Compound, Space group, Method, Temperature coefficient of resistivity at room temperature [% per K], Electrical resistivity at 77 K [μΩ cm], "ρ_wire (8 nm, 300 K, best of three axes) [μΩ cm]", Current-weighted MFP at room temperature [nm], Drude momentum relaxation time at room temperature [fs], Electronic heat conductivity λe at room temperature by the Wiedemann–Franz–Lorenz law [W/(m K)]
orthorhombic cobalt digermanide (CoGe2), Cmce, DFT (r2SCAN), 0.37, 2.5, 32, 11, 20, 40